Compound & Space group & System & Functional & Remark & Average in-plane stress (tensile positive) [GPa] \\
\hline
tungsten triselenide & Pm$\bar{3}$m & (001) in-plane biaxial strain of +1.6% & vdW-DF-cx & - & 2.501 \\
CaGe2O5 & P-1 & +2% biaxial strain in the (100) plane & r2SCAN meta-GGA & - & 5.806 \\
Ga5P4Sb & Imm2 & +1% biaxial strain in the (100) plane & mBEEF & - & 1.583 \\
Pt8NiPd & P4/m & +0.8% biaxial strain in the (001) plane & r2SCAN meta-GGA & - & 1.797 \\
lanthanum iron aluminum oxide La$_2$FeAlO$_6$ & I4/m & (001) in-plane biaxial strain of +3% & r2SCAN meta-GGA & not the ground state & 8.250 \\
SnMo$_2$S$_5$Se & Cm & -3% (001) biaxial strain, out-of-plane dimension fixed & rVV10 & - & -4.110 \\
Sn4SSeTe2 & R3m & +2.4% biaxial strain in the (11-20) plane & revPBE0 & - & 1.084 \\
CdZn3O4 & R3m & -2.4% biaxial strain in the (11-20) plane, other dimensions held & GGA-PBEsol & - & -7.711 \\
TiSnPtS6 & R3 & +2.4% biaxial strain in the (0001) plane, other dimensions held & DFT-LDA & - & 3.280 \\
barium fluorosilicate & Fm$\bar{3}$m & +4.5% (001) biaxial strain, out-of-plane dimension fixed & r2SCAN meta-GGA & - & 3.965 \\
silver arsenide Ag$_3$As$_{11}$ & Cm & (001) in-plane biaxial strain of +2% & r2SCAN meta-GGA & doubtful: a label or description may not fit the structure that was computed & 1.337 \\
indium gallium aluminum selenide In$_2$GaAlSe$_4$ & C2 & (001) in-plane biaxial strain of +4.5% & GGA-PBEsol & doubtful: two programs disagree under PBEsol & 1.294 \\
AgAuSn8 & C222 & +2% biaxial strain in the (100) plane, other dimensions held & r2SCAN meta-GGA & - & 2.349 \\
Lu2OSeF2 & R-3m & +2% biaxial strain in the (11-20) plane, other dimensions held & GGA-PBEsol & - & 4.872 \\
BaCu$_2$GeS$_3$Se & P1 & (100) in-plane biaxial strain of +1% & PET-OMat-S (machine-learned potential) & doubtful: this method may have relaxed the cell to another structure than the given one & 0.436 \\
Ag2AsS3 & Imm2 & -4.5% biaxial strain in the (100) plane & GGA-PBEsol & - & -3.608 \\
CsCl-type potassium hydride & - & (001) in-plane biaxial strain of -2.4% & r2SCAN meta-GGA & - & -1.443 \\
Ir-Pt-Sn compound IrPtSn$_4$ & P4/mmm & (001) in-plane biaxial strain of +1.6% & r2SCAN meta-GGA & - & 2.859 \\
silica & P2$_1$/c & -2.4% (001) biaxial strain, out-of-plane dimension fixed & Vashishta (force field) & - & -1.495 \\
Hf4SnPbAs6 & I-42m & +1.6% biaxial strain in the (100) plane, other dimensions held & HSE06 hybrid DFT & - & 4.001 \\
alpha-lithium oxide & - & (110) in-plane biaxial strain of +0.8% & r²SCAN-L & doubtful: the result may have an error that comes from the set-up or the analysis & 2.181 \\
antiperovskite Ti$_3$InN & - & (001) in-plane biaxial strain of -2% & DFT-LDA & - & -3.901 \\
PbSnSSe & R3m & (0001) in-plane biaxial strain of -3% & rSCAN & - & -2.550 \\
WMo2Se2Te4 & P3m1 & +2% biaxial strain in the (0001) plane & SCAN+rVV10 & - & 3.274 \\
CaGe3S4 & Pm & +1.2% biaxial strain in the (010) plane & DFT-LDA & - & 0.958 \\
pyrochlore Sc2Si2O7 & Fd-3m & -3% biaxial strain in the (111) plane & GGA-PBEsol & - & -16.45 \\
tungsten(VI) oxide & P$\bar{4}$2$_1$m & (100) in-plane biaxial strain of -0.75% & r2SCAN meta-GGA & - & 0.026 \\